Calculations on a Cu$_2$Rh$_5$Mn(1 0 0) slab (space group I4/mmm) (9.4 Å thick film) with DFT-PBEsol yield a mean distance to the nearest neighbour of 2.571 Å, a distance between the film's outermost nuclei of 7.501 Å and a shortest distance between two atoms of 2.540 Å. With DFT-r2SCAN, we obtain for an Ag$_2$Au$_2$Mg$_3$(0001) slab (space group R-3m) (20.1 Å thick film) a mean distance to the nearest neighbour of 2.752 Å, a distance between the film's outermost nuclei of 18.76 Å and a shortest distance between two atoms of 2.691 Å. With DFT-r2SCAN, we obtain for a (0 1 0)-oriented surface of Mo$_2$C (dimolybdenum carbide) (space group Pnnm) (5.2 Å thick film) a mean distance to the nearest neighbour of 2.054 Å, a distance between the film's outermost nuclei of 3.734 Å and a shortest distance between two atoms of 2.015 Å. Calculations on a Co$_8$Ir(0 0 1) slab (space group I4/mmm) (5.3 Å thick film) with DFT-PBEsol yield a mean distance to the nearest neighbour of 2.418 Å, a distance between the film's outermost nuclei of 3.686 Å and a shortest distance between two atoms of 2.403 Å. Calculations on a Cu$_2$BaP$_2$(1 0 0) slab (space group I4/mmm) (7.9 Å thick film) with DFT-r2SCAN yield a mean distance to the nearest neighbour of 2.483 Å, a distance between the film's outermost nuclei of 5.952 Å and a shortest distance between two atoms of 2.232 Å. Calculations on a TaHfB$_4$(11-20) slab (space group P6/mmm) (4.7 Å thick film) with DFT-r2SCAN yield a mean distance to the nearest neighbour of 2.000 Å, a distance between the film's outermost nuclei of 3.280 Å and a shortest distance between two atoms of 1.765 Å. Calculations on a VHf$_6$As$_2$(10-10) slab (space group P-62m) (19.1 Å thick film) with DFT-r2SCAN yield a mean distance to the nearest neighbour of 2.735 Å, a distance between the film's outermost nuclei of 17.48 Å and a shortest distance between two atoms of 2.596 Å. Calculations on a ZrNiP$_2$(1 0 0) slab (space group P4/nmm) (3.6 Å thick film) with DFT-r2SCAN yield a mean distance to the nearest neighbour of 2.289 Å, a distance between the film's outermost nuclei of 2.270 Å and a shortest distance between two atoms of 2.122 Å.